First-principles data

We ran r²SCAN on N on O's site in amorphous InGaZnO4 of low density (5.24 g/cm³) (at an O site originally bonded to Ga at 1.82 Å, Ga at 1.89 Å, Zn at 2.03 Å) (remark: a learned potential made the glass; not checked against measurements, and a related check on crystals missed; the RPA puts such levels lower in energy; one site in one model) and found that its trap depth E_c − E_t (1+/1-) is 0.93 eV.